Computed values

the gas-phase ion-pair formation e⁻ + Pt(CO)3(NH3) → Pt(CO)3⁻ + NH3⁺ + e⁻ by r2SCAN-D4//ωB97X-D3(BJ) (remark: not checked against measurements) -> thermochemical threshold E_th(0 K) 8.62 eV
the gas-phase dissociative electron attachment e⁻ + IrCl3Br → IrCl3⁻ + Br by CCSD(T)//ωB97X-D3(BJ) (remark: not checked against measurements; includes a large, rough spin-orbit shift; a ground state's spin is unsure) -> thermochemical threshold E_th(0 K) -1.78 eV
electron-attachment-induced cleavage of vapor-phase SiCl2I into neutral SiCl2 and the atomic iodine anion by CCSD(T)//ωB97X-D3(BJ) (remark: not checked against measurements) -> thermochemical threshold E_th(0 K) -1.64 eV
free-electron attachment to gas-phase Ru(C6H6) producing the atomic ruthenium anion and neutral C6H6 by CCSD(T)//ωB97X-D3(BJ) (remark: not checked against measurements; some of this molecule's thresholds have a large triples correction; an atom's spin-orbit lowering may be too small) -> thermochemical threshold E_th(0 K) 1.02 eV
dissociative ionization of gaseous GaH3(OH2) by electron impact to give GaH3 + H2O⁺ + 2 e⁻ by PBE0-D3(BJ)//ωB97X-D3(BJ) (remark: not checked against measurements) -> thermochemical threshold E_th(0 K) 12.86 eV
the gas-phase dissociative electron attachment e⁻ + n-C3F7 → CF3CF2CF + F⁻, parent molecule: heptafluoropropyl radical by ωB97M-V//ωB97X-D3(BJ) (remark: not checked against measurements) -> thermochemical threshold E_th(0 K) 1.39 eV
gas-phase dissociative ionization e⁻ + ScCl3(OMe2) → ScCl3⁺ + Me2O + 2 e⁻ by r2SCAN-D4//ωB97X-D3(BJ) (remark: not checked against measurements) -> thermochemical threshold E_th(0 K) 12.12 eV
gas-phase ion-pair formation e⁻ + BCl3(NMe3) → BCl3⁻ + NMe3⁺ + e⁻ by ωB97M-V//ωB97X-D3(BJ) (remark: not checked against measurements) -> thermochemical threshold E_th(0 K) 8.65 eV